Computed values

formula; space group; case; functional; remark; result
Zr3O; R32, no. 155; shear strain of +0.75% between the [0001] and [1-100] directions; DFT-PBE; -; "mean nearest-neighbour (NN) spacing 2.272 Å; minimum distance from O to its nearest neighbors 2.268 Å; longest O bond length in the first coordination shell 2.287 Å"
HfSn3S7Se; -; free-standing 2D crystal; DFT-PBE; -; "mean nearest-neighbour (NN) spacing 2.578 Å; separation of the outermost nuclei along the surface normal 3.128 Å; lattice constant a 7.430 Å; lattice parameter b 12.89 Å; ⟨d⟩ from the Hf site to its 6 NNs 2.605 Å"
TiHf2S4Se2; -; free-standing 2D crystal; DFT-PBE; -; "mean nearest-neighbour (NN) spacing 2.520 Å; separation of the outermost nuclei along the surface normal 3.277 Å; lattice constant a 3.620 Å; lattice parameter b 18.75 Å; ⟨d⟩ from the Hf site to its 6 NNs 2.586 Å"
LaYTaNbO8; P2; +1.5% biaxial strain in the (001) plane, other dimensions held; DFT-PBEsol; -; "mean nearest-neighbour (NN) spacing 1.996 Å; minimum distance from La to its nearest neighbors 2.398 Å; longest La bond length in the first coordination shell 2.631 Å"
Hg6S3Te2Se; P31m, no. 157; at the lattice parameters of Cd6S3Te2Se; DFT-PBE; -; "mean nearest-neighbour (NN) spacing 2.629 Å; ⟨d⟩ from the Hg site to its 4 NNs 2.691 Å"
BaIn4Ge3; P4/mmm; on the lattice of BaIn4Si3; DFT-PBE; -; "mean nearest-neighbour (NN) spacing 2.909 Å; average distance from the Ge site to its first coordination shell 2.843 Å"
ScGa3; Pm-3m, no. 221; at the lattice parameters of LuGa3; DFT-PBE; -; "mean nearest-neighbour (NN) spacing 2.983 Å; ⟨d⟩ from the Sc site to its 12 NNs 2.983 Å"
SrCaHf2O6; Imm2, no. 44; -; DFT-r2SCAN; doubtful; "mean nearest-neighbour (NN) spacing 2.136 Å; lattice constant a 5.744 Å; lattice parameter b 8.028 Å; ⟨d⟩ from the Hf site to its 6 NNs 2.071 Å"